Computed values

* SrAl4S7 (space group C2/c, monoclinic), ε_[010] = +2%, uniaxial: PET-MAD-S 1.6 (machine-learned potential) strain energy per atom 1.708 meV per atom, stress along the uniaxial loading direction (positive for tension) 1.119 GPa
* ordered Mg0.25Zn0.75S (space group P-43m, cubic), (001)-plane biaxial strain: -3%: DFT (r2SCAN) strain energy per atom 10.53 meV per atom, ⟨σ_∥⟩ (tension positive) -2.773 GPa
* Y2SiMoO8 (space group I-4), +1.2% biaxial strain in the (001) plane: DFT-PBEsol strain energy per atom 3.308 meV per atom, ⟨σ_∥⟩ (tension positive) 3.803 GPa
* Ba2InO3F (space group P4/nmm, tetragonal), (001)-plane biaxial strain: -1%: DFT (r2SCAN) strain energy per atom 1.826 meV per atom, ⟨σ_∥⟩ (tension positive) -1.712 GPa
* IrPdCuGa (space group F-43m, cubic), (001)-plane biaxial strain: +1%: PET-MAD-S 1.6 (machine-learned potential) strain energy per atom 1.400 meV per atom, ⟨σ_∥⟩ (tension positive) 1.767 GPa
* zinc cyanamide (ZnCN2) (space group R-3m, rhombohedral), (11-20)-plane biaxial strain: -1.6%: PET-MAD-S 1.6 (machine-learned potential) strain energy per atom 4.592 meV per atom, ⟨σ_∥⟩ (tension positive) -4.441 GPa
* selenium disulfide (SeS2) (space group C2, monoclinic), ε_[010] = +1%, uniaxial: MACE-MPA-0+D3(BJ) (machine-learned potential) (remark: doubtful: it relaxed to a cell whose proportions differ from the given one's by over 8%) strain energy per atom 0.059 meV per atom, stress along the uniaxial loading direction (positive for tension) 0.067 GPa
* Mg3ZnO4 (space group C2/m), +0.75% biaxial strain in the (100) plane: rigid-ion Morse (force field) strain energy per atom 1.147 meV per atom, ⟨σ_∥⟩ (tension positive) 2.578 GPa
* Sr2Ca2Bi2S (space group I4/mmm, tetragonal), ε_[001] = -3%, uniaxial: DFT (r2SCAN) strain energy per atom 8.592 meV per atom, stress along the uniaxial loading direction (positive for tension) -2.798 GPa
* Hg2Mg4SeTe5 (space group P3m1, trigonal), ε_[11-20] = +0.8%, uniaxial: PET-OMat-S (machine-learned potential) strain energy per atom 0.220 meV per atom, stress along the uniaxial loading direction (positive for tension) 0.262 GPa
* Na2GeN2 (space group I4/mmm), +1.5% biaxial strain in the (100) plane: SOGGA strain energy per atom 2.413 meV per atom, ⟨σ_∥⟩ (tension positive) 1.663 GPa
* rubidium cadmium chloride (RbCdCl3) (space group P6_3/mmc, hexagonal), (10-10)-plane biaxial strain: +1.5%: DFT (r2SCAN) strain energy per atom 1.423 meV per atom, ⟨σ_∥⟩ (tension positive) 0.506 GPa
* Cd4Hg2S3TeSe2 (space group Cm, monoclinic), -3.6% biaxial strain in (001), no Poisson relaxation: DFT-PBEsol strain energy per atom 28.09 meV per atom, ⟨σ_∥⟩ (tension positive) -4.865 GPa
* ordered ZnS0.6Te0.4 (space group C2, monoclinic), ε_[010] = -1.5%, uniaxial: DFT (r2SCAN) strain energy per atom 0.829 meV per atom, stress along the uniaxial loading direction (positive for tension) -0.763 GPa
* ordered Mg0.25Cd0.75S0.75Se0.25 (space group P3m1, trigonal), (0001)-plane biaxial strain: +1.2%: DFT (r2SCAN) strain energy per atom 2.068 meV per atom, ⟨σ_∥⟩ (tension positive) 1.067 GPa
* TlAuI2 (space group C2/m, monoclinic), uniaxial [001] strain of +1%, laterally clamped: DFT-PBEsol strain energy per atom 0.245 meV per atom, stress along the uniaxial loading direction (positive for tension) 0.195 GPa
* GaAl5P5As (space group Cm, monoclinic), (001)-plane biaxial strain: -1%: PET-OMAD-S (machine-learned potential) strain energy per atom 2.110 meV per atom, ⟨σ_∥⟩ (tension positive) -1.635 GPa
* pyrite-type lead dioxide (space group Pa-3, cubic), under +1.5% shear between [110] and [001]: PET-MAD-S 1.6+D3(BJ) (machine-learned potential) strain energy per atom 0.656 meV per atom, shearing stress (τ) 1.109 GPa
* ZnS (space group P3m1), +1.8% shear strain between [0001] and [1-100]: DFT-PBEsol strain energy per atom 0.570 meV per atom, shearing stress (τ) 0.528 GPa
* GaAl2N3 (space group I4/mmm, tetragonal), (001)-plane biaxial strain: -2.4%: PET-OMat-S (machine-learned potential) strain energy per atom 14.31 meV per atom, ⟨σ_∥⟩ (tension positive) -11.49 GPa
* Rb2Cu2HfS4 (space group C222, orthorhombic), ε_[001] = -1.5%, uniaxial: r2SCAN-L strain energy per atom 1.342 meV per atom, stress along the uniaxial loading direction (positive for tension) -1.063 GPa
* Sn2O3 (space group P21/c), -2.25% biaxial strain in the (001) plane, other dimensions held: r2SCAN+D3(BJ) strain energy per atom 12.74 meV per atom, ⟨σ_∥⟩ (tension positive) -6.879 GPa
* ordered In0.75Ga0.25N (space group I-42m, tetragonal), (001)-plane biaxial strain: +3%: GFN1-xTB (tight binding) strain energy per atom 9.538 meV per atom, ⟨σ_∥⟩ (tension positive) 3.141 GPa
* RuIn3 (space group P4_2/mnm, tetragonal), (110)-plane biaxial strain: -1%: optPBE-vdW strain energy per atom 2.364 meV per atom, ⟨σ_∥⟩ (tension positive) -1.564 GPa